Computed values

Crystal	Space group	Case	Method	Remark	Result
In3GaSe3S	-	Zn_Ga defect (next to 1 In, 1 S and 2 Se) in a sheet, 1 out of 4	HISS	-	electron affinity 5.45 eV
Pt2Cu3	Pm	V_Pt (q = 0) defect (site 1 of 4), 30-atom simulation cell, Cu-rich chemical potentials	BEEF-vdW	doubtful: it includes the strain energy of another functional's geometry	formation energy 0.75 eV
AgCu5	Cmmm	(010) surface, 5.5 Å film	SevenNet-l3i5 (machine-learned potential)	-	surface energy 1.53 J/m²
La4PtSeTeS	Imma	-	HSE	doubtful: it includes the strain energy of another functional's geometry	energy of mixing from La4PtSeS2 and La4PtSeTe2 in the Imma structure 68.05 meV/atom
Y3Sc2Al2N7	C2/m	S_N defect (next to 3 Al and 3 Y), 1 out of 21	GGA-PBEsol	-	lattice constant a 5.624 Å; lattice constant b 3.234 Å; lattice constant c 18.51 Å; mean distance from the doped site to its 6 nearest neighbours 2.523 Å; change in volume per atom 2.535 %
Hf5TiRh4	P4/mmm	-	r²SCAN	-	lattice constant a 3.288 Å; lattice constant c 16.30 Å; density 12.74 g/cm³; mean distance to the nearest neighbour 2.816 Å; shortest distance between two atoms 2.769 Å
RaSr2F6	I4/mmm	-	HLE16	-	electron effective mass 0.70 electron masses
VWAsP	Pmn2_1	(010) surface, slab thickness = 5.7 Å	GGA-PBEsol	-	surface energy 2.26 J/m²
Ir4RhAl5	P4/mmm	-	HSE	doubtful: it includes the strain energy of another functional's geometry	formation energy -1.22 eV per atom
Y4SbBi3	P2/c	Te_Bi defect (site 3 of 3), 8.33% Te-doped	r²SCAN	doubtful	density of states within about 0.4 eV of the Fermi level 0.168 states/eV per atom
InTeS	Cmcm	-	r2SCAN+D4+SOC	-	density of states within about 0.4 eV of the Fermi level 0.181 states/eV per atom
Sc4ZrNi5	P4/mmm	(101) surface, slab thickness = 9.2 Å	HSE12s	-	work function 3.69 eV
L10 NiPt	P4/mmm	Ge substituting for Pt, 1 in 16	PET-OMat-S (machine-learned potential)	-	substitution energy -0.60 eV
FeRhCu2	I-4m2	-	MACE-MPA-0 (machine-learned potential)	-	formation energy 0.02 eV per atom
YAlSi	I4_1md	(110) surface, slab thickness = 4.3 Å	PET-MAD-S 1.6 (machine-learned potential)	-	surface energy 1.20 J/m²
iron(II) molybdate	F-43m	Ta_Mo defect, 1 out of 4	PBEsol+DMFT	-	largest lasting moment of a d shell in the paramagnet 4.631 μB; largest instantaneous moment of a d shell 4.669 μB
Ta4Mo	-	(001) film, about 8 Å thick ({100} on the underlying cubic axes), with Zr for the outermost Ta	GGA-PBEsol	doubtful	work function 3.69 eV
Y3IrCuNiAl3	P-6	-	GGA-PBEsol	-	density of states within about 0.4 eV of the Fermi level 0.755 states/eV per atom; energy of mixing from Y3IrNi2Al3 and Y3IrCu2Al3 in the P-62m structure -3.545 meV/atom
AlInN2	P4/mmm	-	GGA-PBEsol	-	shear modulus (Hill average) 136.7 GPa; Young's modulus (Hill average) 337.4 GPa; energy of mixing from InN and AlN in the Fm-3m structure 285.7 meV/atom; Poisson's ratio (Hill average) 0.234; longitudinal speed of sound in a polycrystal 7.742 km/s; transverse speed of sound in a polycrystal 4.559 km/s
Ti6CuTe2	P-62m	-	r2SCAN+SOC	doubtful: it includes the strain energy of another functional's geometry	formation energy -0.41 eV per atom
Ni2ZnPb4	C2/m	-	r²SCAN	-	lattice constant a 7.745 Å; lattice constant b 4.455 Å; lattice constant c 9.260 Å; density 10.96 g/cm³; mean distance to the nearest neighbour 2.666 Å; mean distance from Pb to its 4 nearest neighbours 2.811 Å
Ti3Ir2Ge3	P-62m	(10-10) surface, slab thickness = 6.1 Å	HSE	doubtful: it includes the strain energy of another functional's geometry	surface energy 2.19 J/m²
CaMg5La2	I4/mmm	(100) surface, slab thickness = 7.4 Å	r²SCAN	-	computed band gap 0.00 eV
AgZnInSe3	Cm	-	r2SCAN+D3(BJ)-ATM	-	computed smallest direct gap 0.396 eV